DFT results

formula	functional	stretched Al-Cl bond length in the TS geometry (bond breaking) [angstrom]	ν‡ (magnitude of the imaginary frequency, fixed slab) [cm^-1]	Q$_{ads}$^TS (Bader, net) [e]	zero-point energy contribution to the forward activation barrier [eV]
reaction AlCpCl* → Al(Cp)* + Cl* on Al/Cu-terminated θ-CuAl2(101)	rev-vdW-DF2	3.06	50	-0.19	0.01